DFT results

orthorhombic CsBi2F7 [Cmmm], +1.5% [001] uniaxial strain / HSE06 / longest distance from F to its first shell of neighbours 2.341 Å / mean transverse strain -0.234 %
orthorhombic CsBrF2 [Pnnm] / r2SCAN / longest distance from F to its first shell of neighbours 1.973 Å
monoclinic MgNbVO2F8 [Cm] / r²SCAN+D3(BJ) / longest distance from F to its first shell of neighbours 1.993 Å